{"compound": "chlorine interstitial defect in amorphous In-Ga-Zn oxide of metal composition In:Ga:Zn = 1:4:1", "system": "at a site where it rests at charge -1 as a chloride ion, with Cl bonded to In at 2.53 Å, In at 2.56 Å, Ga at 2.66 Å, Fermi level at the conduction band minimum, against ½Cl2", "method": "HSE06 (relaxed in HSE06)", "remark": "a learned potential made the glass; not checked against measurements; one site in one model", "E^f (q = -1) [eV]": -0.77}